DFT results

The reaction N-Zr(C5H5)(NMe2)2* + N2H4 → N-Zr(C5H5)(NMe2)(NHNH2)* + HNMe2 (co-reactant's ligand exchange; following N-H* + ZrCp(NMe2)3 → N-Zr(C5H5)(NMe2)2* + HNMe2; the grafted Zr is bonded to one NH of the surface) on β-Si3N4(0001) surface with 6.0 NH2/nm² and 6.0 NH/nm² (computational cell spanning 1.50 nm^2) was studied in r²SCAN+rVV10 (remark: not checked against measurements), where its ΔE_ads of the pre-reaction complex (negative when bound) equals -0.54 eV, its overall reaction energy ΔE (isolated reactants → isolated products) equals 0.02 eV, its energy of the separated products relative to the separated reactants for the best site identified equals -0.50 eV, its reaction energy from isolated reactants to adsorbed products (before desorption) equals -0.15 eV and its gaseous product desorption energy equals 0.17 eV. The etch step (*O)3Si(OH) + HCl(g) → (*O)3SiCl + H2O(g) (HCl replacing OH) on amorphous SiO2 surface bearing 1.4 free OH groups per square nanometer (reacting Si initially has O nearest neighbors at 1.62, 1.64, 1.64 and 1.66 Å and loses its bond to the one at 1.62 Å, 1.45 nm² cell) was studied in HSE06-D3(BJ)//r²SCAN+rVV10 (remark: not checked against measurements; one patch of a glass that a learned potential made; one site of one small amorphous model; the surface is metastable, as it has a lower form), where its ΔE_ads prior to reaction (< 0 when bound) equals -0.49 eV. The reaction O-H* + ZrCp(NMe2)3 → O-Zr(C5H5)(NMe2)2* + HNMe2 (first ligand exchange) on Ge(100)-(2×1), with one OH and one H on each dimer, and every OH on the same side of the row (1.28 nm² cell) was studied in ωB97M-V//r²SCAN+rVV10 (remark: not checked against measurements), where its adsorption energy of the reactant before it reacts (negative values mean binding) equals -1.01 eV, its reaction energy ΔE, separated reactants → separated products equals -1.60 eV, its ΔE_rxn from the separated reactants to the separated products, at the most favourable site found equals -1.71 eV, its reaction energy from separated reactants to adsorbed products, before desorption equals -2.46 eV and its product desorption energy equals 0.86 eV.